1. rutile TiO2 [P42/mnm], Cu on Ti's site, charge -1, spin 1, about D2h symmetry: DD-PBE0 on HSE06 geometries integrated spin density summed over all Cu sites 1.02 electrons, integrated spin density summed over all O sites 0.94 electrons, integrated spin density summed over all Ti sites 0.04 electrons
2. zinc blende Si0.5Ge0.5, substitutional copper impurity at the silicon site (Cu_Si), ordered alloy, charge state 0, S = 1/2, approximately Cs symmetry: r2SCAN on HSE06 geometries (remark: not the lowest state that a search found; not HSE06's ground state; probably depends on the cell's size; a mean over unlike nuclei or directions; sensitive to the k-mesh) integrated spin density summed over all Cu sites 0.16 electrons, integrated spin density summed over all Ge sites 0.53 electrons, integrated spin density summed over all Si sites 0.31 electrons
3. monoclinic gallia, substitutional copper impurity at the gallium site (Cu_Ga), charge 0, spin 1, on the Ga site with 6 O at a mean 2.00 Å, about Cs symmetry: r2SCAN on HSE06 geometries integrated spin density summed over all Cu sites 1.03 electrons, integrated spin density summed over all Ga sites 0.01 electrons, integrated spin density summed over all O sites 0.96 electrons
4. wurtzite zinc(II) oxide, copper–vacancy complex (Cu_Zn–V_Zn), -1 charge state, spin-1, near-Cs symmetry: PBEsol on HSE06 geometries integrated spin density summed over all Cu sites 0.78 electrons, integrated spin density summed over all O sites 1.09 electrons, integrated spin density summed over all Zn sites 0.14 electrons